Calculated properties

Within r2SCAN, RbV3O8 (space group P21/m) is found to have a ∂E_g/∂p of 15.9 meV/GPa, a theoretical volumetric deformation potential of the energy gap of -0.45 eV, a theoretical change in the smallest direct energy gap per unit volumetric strain of -0.21 eV and a bulk modulus −V(∂P/∂V) of 28.4 GPa.